{"formula": "the gas-phase insertion Co(tmeda)Cl2 + SiCl2 → Co(SiCl3)(tmeda)Cl", "case": "tmeda: tetramethylethylenediamine", "xc": "collision theory for hard spheres 5 Å across", "remark": "not checked against measurements; no saddle was found, and the real rate may be far lower; may be far slower at low pressure", "upper bound on log10(k∞/cm³ molecule⁻¹ s⁻¹) at 100 °C": -9.6, "upper bound on log10(k∞/cm³ molecule⁻¹ s⁻¹) at 200 °C": -9.5, "upper bound on log10(k∞/cm³ molecule⁻¹ s⁻¹) at 300 °C": -9.5, "upper bound on log10(k∞/cm³ molecule⁻¹ s⁻¹) at 400 °C": -9.5}